Calculated properties

formula; space group; case; theory; remark; γ_surf [J/m²]
CuGaS2; #31; (100) slab, film 5.7 angstroms in thickness; PBE+D3; doubtful: it includes the strain energy of another functional's geometry; 0.59